First-principles data

r2SCAN ΔSCF on HSE06 geometries run on a-HfO2 on a-SiO2 (model 2), O atom (bonded to 2 Si at 1.58 to 1.60 Å with an angle of 164°; 5.9 Å into the amorphous SiO2 from the interface) in a stack (remark: atoms' shifts narrowly missed their lab check; one small model of the interface; includes this model's interface dipole) finished: O 1s binding energy shift relative to the average inside the amorphous HfO2 = 1.97 eV